DFT results

When Pt2Mo-type VNi$_2$(010) surface (Immm, No. 71) (3.5 Å thick film) is calculated with LDA, the surface energy σ is 3.71 J m⁻². When Y$_2$Sc$_2$AlPN$_4$(010) surface (Imm2, No. 44) (4.5 Å thick film) is calculated with PBE (remark: doubtful: it includes the strain energy of another functional's geometry), the surface energy σ is 0.93 J m⁻². We ran r2SCAN on LaPd$_2$Sb$_2$(100) surface (P4/nmm, No. 129) (4.6 Å thick film) (remark: doubtful: it includes the strain energy of another functional's geometry) and found that its surface energy σ is 0.69 J m⁻². When β-LiAl(110) surface (11.2 Å thick film) is calculated with WC (remark: doubtful: it includes the strain energy of another functional's geometry), the surface energy σ is 0.81 J m⁻². We ran optB88-vdW on MgPb$_3$(11-20) surface (P-6m2, No. 187) (7.0 Å thick film) and found that its surface energy σ is 0.48 J m⁻². We ran SevenNet-0 (machine-learned potential) on PdNiGe$_2$(100) surface (Pmn2$_1$, No. 31) (5.3 Å thick film) and found that its surface energy σ is 0.90 J m⁻². We ran r2SCAN on pyrite-type OsSe$_2$(001) surface (11.9 Å thick film) (remark: doubtful: it includes the strain energy of another functional's geometry) and found that its surface energy σ is 1.25 J m⁻². When TiCoSi(010) surface (Pnma, No. 62) (7.3 Å thick film) is calculated with MACE-MPA-0 (machine-learned potential), the surface energy σ is 2.65 J m⁻². We ran PBEsol on RbBSe$_3$(001) surface (P2$_1$/c, No. 14) (8.9 Å thick film) and found that its surface energy σ is 0.29 J m⁻². We ran PET-OMat-S (machine-learned potential) on PtNiSi$_2$(010) surface (Pmc2$_1$, No. 26) (17.6 Å thick film) and found that its surface energy σ is 1.84 J m⁻². We ran r2SCAN on O3-type NaCrS$_2$(11-20) surface (R-3m, No. 166) (7.1 Å thick film) and found that its surface energy σ is 0.92 J m⁻². When Ag$_2$PdSn(001) surface (Pmmn, No. 59) (10.3 Å thick film) is calculated with LDA, the surface energy σ is 1.10 J m⁻². We ran PBEsol on the (0001) surface of ilmenite-type ZnTiO3 (R-3) (4.6 Å film) and found that its surface energy σ is 0.69 J m⁻². We ran r2SCAN on WC-type NbN(11-20) surface (5.9 Å thick film) (remark: doubtful: it includes the strain energy of another functional's geometry) and found that its surface energy σ is 3.10 J m⁻². When MoPt(001) surface (Pmma, No. 51) (4.9 Å thick film) is calculated with r²SCAN+rVV10 (remark: doubtful: it includes the strain energy of another functional's geometry), the surface energy σ is 2.56 J m⁻². When CoAg(10-10) surface (P6$_3$/mmc, No. 194) (6.9 Å thick film) is calculated with PBEsol, the surface energy σ is 1.04 J m⁻². We ran MACE-MPA-0 (machine-learned potential) on BeCoNiGe(110) surface (F-43m, No. 216) (7.7 Å thick film) and found that its surface energy σ is 1.33 J m⁻². When α-As$_2$Te$_3$(100) surface (C2/m, No. 12) (13.9 Å thick film) is calculated with PBE, the surface energy σ is 0.04 J m⁻². When HfTiSi$_4$(010) surface (Amm2, No. 38) (3.6 Å thick film) is calculated with r2SCAN (remark: doubtful: it includes the strain energy of another functional's geometry), the surface energy σ is 2.12 J m⁻². Measurements on NbC (Fm-3m) find a mean surface energy of 2.35 J/m². When rocksalt NbC(001) surface (11.2 Å thick film) is calculated with WC (remark: doubtful: it includes the strain energy of another functional's geometry), the surface energy σ is 1.72 J m⁻². We ran MACE-MPA-0 (machine-learned potential) on ScInO$_3$(0001) surface (R-3, No. 148) (14.2 Å thick film) and found that its surface energy σ is 1.33 J m⁻². Experiment gives Nb (Im-3m) a mean surface energy of 2.1 J/m² (high temperature, printed temperature unit doubtful). When body-centered cubic Nb(001) surface (4.9 Å thick film) is calculated with PBE (remark: doubtful: it includes the strain energy of another functional's geometry), the surface energy σ is 2.26 J m⁻². Experiment gives Co (Fm-3m) a mean surface energy of 2.282 J/m² (high temperature, near melting point). We ran MACE-MPA-0 (machine-learned potential) on fcc Co(001) surface (19.4 Å thick film) and found that its surface energy σ is 2.61 J m⁻². When CoFe(100) surface (Cmmm, No. 65) (4.2 Å thick film) is calculated with EAM (force field), the surface energy σ is 2.01 J m⁻². We ran vdW-DF-cx on ZrGa$_3$(100) surface (I4/mmm, No. 139) (5.8 Å thick film) (remark: doubtful: it includes the strain energy of another functional's geometry) and found that its surface energy σ is 1.78 J m⁻². Experimentally, KCl (Fm-3m) has a surface energy of 0.11 J/m² (298 K). When the (110) surface of B2 KCl (Pm-3m) (15.9 Å film) is calculated with LDA (remark: doubtful: it includes the strain energy of another functional's geometry), the surface energy σ is 0.29 J m⁻². When MgCdSSe(11-20) surface (P3m1, No. 156) (4.2 Å thick film) is calculated with r2SCAN (remark: doubtful: it includes the strain energy of another functional's geometry), the surface energy σ is 0.42 J m⁻². We ran PBE on the (100) surface of Ga2AlAs2Sb (Imm2) (8.4 Å film) and found that its surface energy σ is 0.54 J m⁻². When Mn$_2$ZnAl(110) surface (P4/mmm, No. 123) (3.8 Å thick film) is calculated with PBEsol, the surface energy σ is 2.03 J m⁻². When the (11-20) surface of TaSiC2 (P3m1) (4.8 Å film) is calculated with SevenNet-l3i5 (machine-learned potential), the surface energy σ is 1.70 J m⁻². We ran PBE on PbSiGe$_2$(11-20) surface (P3m1, No. 156) (6.3 Å thick film) and found that its surface energy σ is 0.63 J m⁻². When the (010) surface of marcasite-type FeP2 (Pnnm) (11.3 Å film) is calculated with PBE (remark: doubtful), the surface energy σ is 1.69 J m⁻².